Calculated properties

Calculations on an isolated Si adatom on Ir(110) with PBEsol yield a distance to the nearest Ir atom (at the easiest hop's saddle) of 2.27 Å, a height above the clean surface's outermost atom (at the easiest hop's saddle) of 1.07 Å, a Bader charge (at the easiest hop's saddle) of 1.10 e and a magnitude of its Hirshfeld spin moment (at the easiest hop's saddle) of 0.00 μB.